First-principles data

Formula, System, Method, Remark, Onset of the O K-edge absorption (where the cross-section reaches 0.25 Mb) [eV], Centroid of the O K-edge absorption (over 528 to 548 eV) [eV], Peak energy of the O K-edge absorption (1st of 3 peaks) [eV], Peak energy of the O K-edge absorption (2nd of 3 peaks) [eV], Peak energy of the O K-edge absorption (3rd of 3 peaks) [eV]
amorphous Ga-Zn oxide (Ga:Zn = 5:1), "O atom (neighbours Ga at 1.82 Å (which has 4 O), Ga at 1.85 Å (4 O), Ga at 1.95 Å (5 O)), defect-free, quenched sample 1, 1 eV broadening, energy scale calibrated to ZnO's measured peak", r²SCAN with half a core hole, such values missed their lab check; a learned potential made the glass, 533.40, 539.60, 535.5, 538.6, 541.1
amorphous In-Ga-Zn-O (In:Ga:Zn = 1:1:2), "O atom (neighbours In at 2.05 Å (which has 6 O), In at 2.08 Å (6 O), In at 2.15 Å (6 O), Zn at 2.49 Å (5 O)), defect-free, quenched sample 5, 1 eV broadening, energy scale calibrated to ZnO's measured peak", LAK with a full core hole on r²SCAN geometries, such values missed their lab check; a learned potential made the glass, 531.61, 538.15, 533.6, 537.6, 540.5